DFT results

r2SCAN gives Sc2BiSe in R3m an ε′(633 nm) of 5.9 and an imaginary part of the dielectric function at 633 nm of 17. r2SCAN gives Li2Mg2IrAuIn2 in P-4m2 an ε′(633 nm) of -8.9 and an imaginary part of the dielectric function at 633 nm of 5.2. r2SCAN predicts that CuLaSi₂ in No. 63 has an ε′(633 nm) of -1.6 and an imaginary part of the dielectric function at 633 nm of 21. r2SCAN gives Cu₃Ga in No. 221 an ε′(633 nm) of -9.3 and an imaginary part of the dielectric function at 633 nm of 12.